{"formula": "amorphous In-Ga-Zn oxide (In:Ga:Zn = 3:2:1)", "case": "O atom (bonded to 2 In and 2 Ga at 1.89 to 2.31 Å), defect-free, quenched sample 6", "xc": "LAK on r²SCAN geometries", "remark": "such values missed their lab check; a learned potential made the glass", "¹⁷O quadrupole coupling constant (C_Q) [MHz]": 2.24}
{"formula": "a-InGaO (In:Ga = 1:5)", "case": "O atom (bonded to 3 Ga at 1.85 to 2.06 Å), pristine structure from quench run 6", "xc": "r²SCAN with semicore states", "remark": "such values missed their lab check; a learned potential made the glass", "¹⁷O quadrupole coupling constant (C_Q) [MHz]": 5.06}
{"formula": "Ga₂O₃ in the amorphous state", "case": "O atom (bonded to 3 Ga; 3.39 Å from the defect) at an O vacancy (charge 0; the missing O was bonded to 3 Ga; nearest metals Ga at 1.6 Å, Ga at 1.6 Å, Ga at 2.7 Å, Ga at 3.1 Å and Ga at 3.6 Å)", "xc": "HSE06 on r²SCAN geometries", "remark": "such values missed their lab check; a learned potential made the glass", "¹⁷O quadrupole coupling constant (C_Q) [MHz]": 6.45}
{"formula": "amorphous oxide with a metal composition of In:Ga:Zn = 3:1:1", "case": "O atom (bonded to 3 In and 1 Zn at 2.03 to 2.26 Å), pristine structure from quench run 6", "xc": "r²SCAN with semicore states", "remark": "such values missed their lab check; a learned potential made the glass", "¹⁷O quadrupole coupling constant (C_Q) [MHz]": 2.51}
{"formula": "amorphous In2O3", "case": "O atom (bonded to 3 In; 3.41 Å from the defect) at an O vacancy (charge +2; the missing O was bonded to 4 In; nearest metals In at 2.2 Å, In at 2.6 Å, In at 2.7 Å, In at 2.8 Å and In at 3.6 Å)", "xc": "HSE06 on r²SCAN geometries", "remark": "such values missed their lab check; a learned potential made the glass; includes a lasting rearrangement of the glass", "¹⁷O quadrupole coupling constant (C_Q) [MHz]": 6.09}
{"formula": "amorphous oxide with a metal composition of In:Ga:Zn = 1:2:1", "case": "O atom (bonded to 3 Ga and 1 Zn; 3.17 Å from the defect) at an O vacancy (charge +2; the missing O was bonded to 1 In and 2 Ga; nearest metals In at 2.4 Å, Ga at 2.4 Å, Zn at 2.7 Å, Zn at 2.8 Å and Zn at 3.0 Å)", "xc": "HSE06 on r²SCAN geometries", "remark": "such values missed their lab check; a learned potential made the glass; the sign means little, as η is near 1", "¹⁷O quadrupole coupling constant (C_Q) [MHz]": -1.74}
{"formula": "a-InGaO (In:Ga = 1:2)", "case": "O atom (bonded to 3 Ga; 3.76 Å from the defect) at interstitial H (charge -1; as a hydroxyl; nearest metals In at 2.5 Å, In at 2.5 Å, Ga at 2.5 Å, Ga at 2.6 Å and In at 2.6 Å)", "xc": "LAK on r²SCAN geometries", "remark": "such values missed their lab check; a learned potential made the glass; metals trap two of the electrons, and in HSE06 such forms are almost never as stable as charge +1", "¹⁷O quadrupole coupling constant (C_Q) [MHz]": 3.95}
{"formula": "a-GaZnO (Ga:Zn = 5:1)", "case": "O atom (bonded to 3 Ga; 2.67 Å from the defect) at interstitial H (charge -1; as H on metal; nearest metals Ga at 1.6 Å, Ga at 2.7 Å, Ga at 3.2 Å, Ga at 3.2 Å and Zn at 3.4 Å)", "xc": "r²SCAN", "remark": "such values missed their lab check; a learned potential made the glass; usually not the lowest form at this charge; includes a lasting rearrangement of the glass", "¹⁷O quadrupole coupling constant (C_Q) [MHz]": 5.10, "EFG asymmetry parameter η": 0.54}
{"formula": "amorphous oxide with a metal composition of In:Ga:Zn = 1:1:4", "case": "O atom (bonded to 1 Ga and 2 Zn at 1.85 to 1.93 Å), pristine structure from quench run 5", "xc": "LAK on r²SCAN geometries", "remark": "such values missed their lab check; a learned potential made the glass", "¹⁷O quadrupole coupling constant (C_Q) [MHz]": 3.91}
{"formula": "amorphous In-Ga oxide (In:Ga = 1:1)", "case": "O atom (bonded to 2 In and 1 Ga at 1.82 to 2.09 Å), defect-free, quenched sample 7", "xc": "r²SCAN with semicore states", "remark": "such values missed their lab check; a learned potential made the glass", "¹⁷O quadrupole coupling constant (C_Q) [MHz]": 4.50}
{"formula": "a-InGaO (In:Ga = 2:1)", "case": "O atom (bonded to 3 In and 1 Ga; 3.02 Å from the defect) at interstitial H (charge -1; as a hydroxyl; nearest metals Ga at 2.4 Å, In at 2.5 Å, In at 2.7 Å, In at 2.9 Å and In at 3.0 Å)", "xc": "r²SCAN", "remark": "such values missed their lab check; a learned potential made the glass; the structure isn't a minimum in HSE06; it may ionize in a larger cell; metals trap two of the electrons, and in HSE06 such forms are almost never as stable as charge +1", "¹⁷O quadrupole coupling constant (C_Q) [MHz]": 2.99, "EFG asymmetry parameter η": 0.62}
{"formula": "amorphous oxide with a metal composition of In:Ga:Zn = 2:3:1", "case": "O atom (bonded to 1 In and 2 Ga; 2.72 Å from the defect) at an O vacancy (charge +2; the missing O was bonded to 2 Ga and 1 Zn; nearest metals Ga at 1.7 Å, Ga at 2.3 Å, Zn at 2.5 Å, Ga at 3.4 Å and Zn at 3.7 Å)", "xc": "r²SCAN", "remark": "such values missed their lab check; a learned potential made the glass; includes a lasting rearrangement of the glass", "¹⁷O quadrupole coupling constant (C_Q) [MHz]": 3.99, "EFG asymmetry parameter η": 0.66}